Simulation summary

1. Al₄P₃Sb in Amm2: PBE volume 23.0 Å³ per atom
2. Ti₂HfCN₂ in P3m1: PET-OMAD-S (machine-learned potential) bulk modulus 250 GPa
3. Ga₃N₂Sb in P3m1: PBE density 5.857 g/cm³, mean distance to the nearest neighbour 2.104 Å, lattice constant a 3.205 Å, lattice constant c 11.44 Å, mean distance from the N site to its 4 nearest neighbours 1.975 Å
4. NiCu5Al2 in R-3m, -1% biaxial strain in the (11-20) plane: PBEsol theoretical band gap 0.00 eV
5. Ni₂GaSb in Pmn2₁, +2.4% uniaxial strain along [001]: PBEsol lattice constant a 3.632 Å, lattice constant b 5.461 Å, lattice constant c 6.007 Å, density 8.610 g/cm³, mean distance to the nearest neighbour 2.420 Å, shortest distance from Ni to its first shell of neighbours 2.387 Å
6. In₂GeSiO₇ in Cm, -0.75% uniaxial strain along [100]: PBE0@PBE theoretical smallest direct gap 5.063 eV
7. Zr₃TiO₈ in Amm2: r2SCAN (remark: doubtful) mean electron effective mass 2.51 electron masses
8. Pb₂TiSnO₆ in I4mm: SevenNet-l3i5 (machine-learned potential) volume 13.5 Å³ per atom
9. MgCdZn2O4 in P3m1: PBE0@PBE theoretical smallest direct gap 2.775 eV
10. Ga₂PSb in P4̄m2: PBE (remark: doubtful: the gap is so narrow that the bands may be crossed or inverted) theoretical smallest direct gap 0.125 eV
11. NiCuAl in I4mm, -2% biaxial strain in the (100) plane: LDA (VWN) density of states within about 0.2 eV of the Fermi level 0.448 states/eV per atom, mean Fermi velocity 6.645 10⁵ m/s
12. Ge₂SeTe in Cm, +1.5% uniaxial strain along [010]: SevenNet-0 (machine-learned potential) volume 26.9 Å³ per atom
13. SnO₂ in P3₂21: r²SCAN+D3(BJ) theoretical band gap 2.37 eV [experiment: SnO2 (phase not stated): band gap = 3.6 eV (macroscopic bulk)]
14. Ge₅SiN₈ in R3̄m, -3.6% uniaxial strain along [1-100]: rSCAN mean electron effective mass 0.36 electron masses
15. MgCdHgS3 in P3m1: PBEsol formation energy -0.73 eV per atom
16. GaAl2P2As in Cm: r2SCAN theoretical band gap 1.73 eV